AMSET without the carriers' screening of phonons (r²SCAN's bands fitted to HSE06's, with spin-orbit coupling) gives FeSi-type RuSi a fraction of hole scattering due to polar phonons in the pure crystal at 600 K of 94 %, a p-type power factor anisotropy at 600 K (AMSET, best-axis peak over worst-axis value at the same doping) of 1.0, a peak thermoelectric power factor (PF) for holes along the most favorable axis calculated with AMSET at 600 K of 129.7 μW/(cm K²), a σ (p = 10¹⁹ cm⁻³, 600 K, AMSET) of 62 S/cm and a μ_p from AMSET at 600 K and 10¹⁹ holes/cm³ of 37 cm²/Vs.
AMSET without the carriers' screening of phonons (r²SCAN's bands fitted to HSE06's, with spin-orbit coupling) gives monoclinic GaTe [C2/m] a fraction of hole scattering due to polar phonons in the pure crystal at 600 K of 83 %, a p-type power factor anisotropy at 600 K (AMSET, best-axis peak over worst-axis value at the same doping) of 9.1, a peak thermoelectric power factor (PF) for holes along the most favorable axis calculated with AMSET at 600 K of 20.3 μW/(cm K²), a σ (p = 10¹⁹ cm⁻³, 600 K, AMSET) of 34 S/cm and a μ_p from AMSET at 600 K and 10¹⁹ holes/cm³ of 21 cm²/Vs.